Zn4Au3PdBa2 in No. 115 by r2SCAN -> unit-cell parameter a 4.659 Å, lattice parameter c 10.23 Å
Al3BP2As2 in No. 25, Te-for-P substitution (next to 4 Al), on 1 of 18 sublattice sites by r2SCAN -> unit-cell parameter a 3.783 Å, unit-cell parameter b 3.772 Å, lattice parameter c 10.95 Å, average nearest-neighbor distance at the 4-coordinate dopant site 2.631 Å, atomic volume change ΔΩ/Ω_0 1.052 %
AlGaIn4Sb6 in No. 5, Tl-for-In substitution (site 1 of 4), on 1 of 12 sublattice sites by r2SCAN (remark: doubtful: the cells may differ in a second way, such as a distortion that only some of them made, so their differences needn't come from the stated change) -> unit-cell parameter a 8.147 Å, unit-cell parameter b 24.35 Å, lattice parameter c 3.200 Å, atomic volume change ΔΩ/Ω_0 0.513 %
ZrCo2Si2 in No. 139, Al-for-Co substitution, on 1 of 10 sublattice sites by r2SCAN -> unit-cell parameter a 3.727 Å, lattice parameter c 9.726 Å, average nearest-neighbor distance at the 4-coordinate dopant site 2.377 Å, atomic volume change ΔΩ/Ω_0 1.715 %
Na2GeHfSe4 in P2/m, Al substituting for Ge, 1 in 4 by r2SCAN -> unit-cell parameter a 6.885 Å, unit-cell parameter b 3.887 Å, lattice parameter c 7.194 Å, average nearest-neighbor distance at the 6-coordinate dopant site 2.608 Å, atomic volume change ΔΩ/Ω_0 -1.803 %
Zn5HgCd2S8 in No. 8, P-for-S substitution (site 8 of 8), 12.5% P-doped by r2SCAN -> unit-cell parameter a 14.78 Å, unit-cell parameter b 3.834 Å, lattice parameter c 13.89 Å, average nearest-neighbor distance at the 4-coordinate dopant site 2.448 Å, atomic volume change ΔΩ/Ω_0 -0.092 %
Au3Pt12V in No. 123 by r2SCAN -> unit-cell parameter a 3.956 Å, lattice parameter c 15.84 Å
In4NPAs2 in Pmm2, Ge substituting for P, 1 in 4 by r2SCAN -> unit-cell parameter a 4.063 Å, unit-cell parameter b 8.260 Å, lattice parameter c 5.769 Å, average nearest-neighbor distance at the 4-coordinate dopant site 2.618 Å, atomic volume change ΔΩ/Ω_0 0.681 %